Simulation summary

RbGdIn2I6 in R3 | HSE06 hybrid DFT | me*: 1.72 m0